Pb₃HfTi₂O₉ in Cmmm, pressurized to 4 GPa by BLYP -> V/N 13.3 A^3/atom